Simulation summary

PBEsol on HSE06 geometries run on rutile TiO2 (space group P42/mnm), Al on Ti's site next to Ga on Ti's site, charge -1, spin 1/2, about C1 symmetry, nucleus: Ti with 6 O at 1.89 to 2.00 Å, 4.45 Å from the atom with the most spin (remark: this charge is never the stable one) finished: ⁴⁷Ti isotropic hyperfine coupling constant = -0.23 MHz, dipolar hyperfine constant T for ⁴⁷Ti (A∥ = a_iso + 2T) = -0.14 MHz, ⁴⁷Ti quadrupolar coupling constant = -18.2 MHz, Voronoi spin population of the atom = -0.001 electrons